First-principles data

At the DFT-r2SCAN level, Co_Ru at the Σ5 (310)[001] STGB of CsCl-type RuAl (one solute per 0.84 nm² of GB, occupying the Ru site that is most compressed) (remark: not checked against measurements) shows an energy change on moving the solute from a substitutional site in bulk RuAl to the segregation site of 0.03 eV.